Simulation summary

methylated amorphous SiO2 (a model of SiOCH), with 2.8 Si-CH3 and 1.4 OH per nm², RuO4 adsorbed on a full inhibitor layer of acetic acid (bound by AcOH + OH* → C2H3O2* + H2O; 0.7 per nm²), 1.45 nm² cell / transition-state theory on optB88-vdW//r2SCAN+rVV10 (remark: not checked against measurements; one patch of a glass that a learned potential made; the slab may have a lower form; with estimated vibrations) / Arrhenius parameter Ea of molecular desorption at 250 °C 0.59 eV / lg(k_des/s⁻¹), molecular desorption, T = 150 °C 8.4 / lg(k_des/s⁻¹), molecular desorption, T = 250 °C 9.8 / lg(k_des/s⁻¹), molecular desorption, T = 350 °C 10.6